crystal	case	theory	remark	net atomic charge of the reacting Ga in the TS from Bader analysis [e]	net atomic charge of the reacting Sb in the TS from Bader analysis [e]	net atomic charge of the reacting Cl in the TS from Bader analysis [e]	net atomic charge of the reacting H in the TS from Bader analysis [e]
bare GaSb(110)	etch step *GaCl + HCl(g) → *GaCl-Cl + H (on 1 Sb) (HCl splitting its H-Cl bond; once the site has reacted with 1 HCl), 1.58 nm² cell	r2SCAN+rVV10	the saddle covers only a later part of the step; charges from the smooth valence density	0.52	-0.34	-0.46	0.22